First-principles data

With HSE06 hybrid DFT, we obtain for orthorhombic BaSrMgAs2 [No. 36] (pressurized to 1 GPa) a theoretical smallest direct gap of 1.700 eV.

Calculations on rhombohedral SnPb4Se2Te3 [No. 160] with TASK yield a theoretical smallest direct gap of 0.963 eV.

Calculations on orthorhombic Sr2ZnO3 [No. 62] (under biaxial strain of -1% in the (100) plane) with HSE06 hybrid DFT yield a theoretical smallest direct gap of 4.382 eV.

Calculations on trigonal Rb2PtC2 [No. 164] with HSE06 hybrid DFT yield a theoretical smallest direct gap of 1.845 eV.

Calculations on tetragonal Nb2FePtSn2 [No. 122] (under biaxial strain of -3% in the (100) plane) with r2SCANh yield a theoretical smallest direct gap of 1.257 eV, an energy relative to the unstrained structure of 34.05 meV/atom and an avg. in-plane stress (+ = tension) of -9.978 GPa.

Calculations on BaSe2 [C2/c] with HSE06 hybrid DFT yield a theoretical smallest direct gap of 1.752 eV.

With LAK, we obtain for cubic LaAlF6 [No. 225] a theoretical smallest direct gap of 7.347 eV.

Calculations on CsNaZn2Sb2 [P-3m1] with sX-LDA yield a theoretical smallest direct gap of 0.918 eV.

Calculations on orthorhombic AlBN2 [No. 31] (under biaxial strain of -0.5% in the (001) plane) with DD-PBE0 yield a theoretical smallest direct gap of 6.489 eV.

With PBEsol0, we obtain for monoclinic MgHg3SSe2Te [No. 8] a theoretical smallest direct gap of 1.282 eV.

With DFT (PBEsol), we obtain for rhombohedral MgCN2 [No. 166] (+0.75% shear, axes [11-20] and [1-100]) a theoretical smallest direct gap of 4.480 eV.

With GW (G0W0 from r2SCAN), we obtain for BeZn2CdTe4 [P-42m] a theoretical smallest direct gap of 2.524 eV.

With HISS, we obtain for Zn5S4Se [R3m] a theoretical smallest direct gap of 3.223 eV.

Calculations on tetragonal Li2CaOS [No. 123] with DFT-LDA yield a theoretical smallest direct gap of 2.727 eV.

Calculations on trigonal MgCd2S2Te [No. 156] (pressurized to 1.5 GPa) with HSE06 hybrid DFT yield a theoretical smallest direct gap of 1.024 eV.

With r2SCAN+D4, we obtain for monoclinic TeS2 [No. 5] a theoretical smallest direct gap of 1.774 eV.